Simulation summary

- otherwise saturated H/Si(001)-(2×1) surface, reaction PCl3(g) → PCl2* + Cl* (dissociative adsorption) at the two atoms of one dimer (bare Si and bare Si), computational cell spanning 2.36 nm^2: r²SCAN+rVV10 ZPE correction to the pre-reaction adsorption energy 0.04 eV, ΔZPE of reaction from the separated reactants to the product 0.04 eV
- hydroxylated α-cristobalite SiO₂(101) (single silanols, 4.9 OH/nm²), reaction O-GaMe2* + glycol → O-GaMe(OCH2CH2OH)* + CH4 (co-reactant's ligand exchange; following O-H* + GaMe3 → O-GaMe2* + CH4; the grafted Ga is bonded to one O and one OH of the surface), computational cell spanning 1.63 nm^2: r²SCAN+rVV10 (remark: includes a rearrangement of the surface) ZPE correction to the pre-reaction adsorption energy 0.02 eV